O vacancy near the a-Al₂O₃/c-In₂O₃(001) (bixbyite) interface, 7.3 Å into the bixbyite In2O3 from interface 1, at a site bonded to 4 In; HISS (remark: one site in one model; the same calculation in HSE06 missed its lab check); +1/0 transition level above the VBM of bixbyite In₂O₃: 3.38 eV